DFT results

Compound  Symmetry  Method  Remark  Result
WCoNi4  C2/m  r2SCAN  -  elastic constant C11 436 GPa; elastic constant C12 175 GPa; elastic constant C13 141 GPa; elastic constant C22 455 GPa; elastic constant C23 131 GPa; elastic constant C33 443 GPa
tetragonal TiTaMnCo  P4mm  r2SCAN  -  elastic constant C11 367 GPa; elastic constant C12 123 GPa; elastic constant C13 128 GPa; elastic constant C33 344 GPa; elastic constant C44 79.9 GPa; elastic constant C66 81.4 GPa
CaIr(BO3)2  R-3  r2SCAN  -  elastic constant C15 -14.2 GPa
La4CoCl5  C2/m  r2SCAN+rVV10  -  elastic constant C11 81.6 GPa; elastic constant C12 22.4 GPa; elastic constant C13 16.3 GPa; elastic constant C22 86.2 GPa; elastic constant C23 33.2 GPa; elastic constant C33 39.1 GPa
trigonal Ti3VAl2  P-3m1  r2SCAN  -  elastic constant C11 228 GPa; elastic constant C12 84.0 GPa; elastic constant C13 38.3 GPa; elastic constant C33 254 GPa; elastic constant C44 62.0 GPa; elastic constant C14 11.4 GPa
orthorhombic CsHBrCl  Ima2  r2SCAN+rVV10  -  elastic constant C11 16.6 GPa; elastic constant C12 10.4 GPa; elastic constant C13 9.8 GPa; elastic constant C22 20.4 GPa; elastic constant C23 13.1 GPa; elastic constant C33 19.1 GPa
monoclinic lanthanum scandium borate  C2/c  r2SCAN  -  elastic constant C11 170 GPa; elastic constant C12 159 GPa; elastic constant C13 113 GPa; elastic constant C22 312 GPa; elastic constant C23 105 GPa; elastic constant C33 227 GPa
orthorhombic Zr2S  Pnnm  r2SCAN  -  elastic constant C11 237 GPa; elastic constant C12 64.3 GPa; elastic constant C13 99.1 GPa; elastic constant C22 220 GPa; elastic constant C23 112 GPa; elastic constant C33 220 GPa
tetragonal Ba2LaCu2NbO8  I4/mcm  r2SCAN  -  elastic constant C11 280 GPa; elastic constant C12 79.9 GPa; elastic constant C13 85.0 GPa; elastic constant C33 170 GPa; elastic constant C44 63.0 GPa; elastic constant C66 94.1 GPa
monoclinic YRuGeSi  P21/m  r2SCAN  -  elastic constant C11 241 GPa; elastic constant C12 97.0 GPa; elastic constant C13 68.4 GPa; elastic constant C22 181 GPa; elastic constant C23 85.1 GPa; elastic constant C33 246 GPa
Pt6GaSn  P4/mmm  r2SCAN  -  elastic constant C11 316 GPa; elastic constant C12 191 GPa; elastic constant C13 186 GPa; elastic constant C33 316 GPa; elastic constant C44 83.2 GPa; elastic constant C66 84.4 GPa
Ba4Au2O  P21/m  r2SCAN  elastically unstable  elastic constant C46 -3.7 GPa